We ran r2SCAN+D3(BJ) on C12H8AgN5S3 [C2] and found that its average distance from the S site to its first coordination shell is 1.684 Å.